compound & symmetry & case & method & remark & quadrupole coupling eQVzz/h of ²⁷Al [MHz] & net spin on the atom (in its Voronoi cell) [electrons] \\
\hline
alpha-Al2O3 & R-3c & Si on Al's site next to Zr on Al's site, charge -1, spin 1/2, about C1 symmetry, nucleus: Al with 6 O at 1.71 to 2.15 Å, 3.38 Å from the atom with the most spin & r²SCAN on HSE06 geometries & this charge is never the stable one & -11.8 & 0.005 \\
2H-AlN & - & complex of a Ga-for-Al substitution and a Hf-for-Al substitution, charge 0, spin 1/2, about C1 symmetry, nucleus: Al with 4 N at 1.87 to 1.90 Å, 5.33 Å from the atom with the most spin & DD-PBE0 on HSE06 geometries & - & 2.28 & 0.008 \\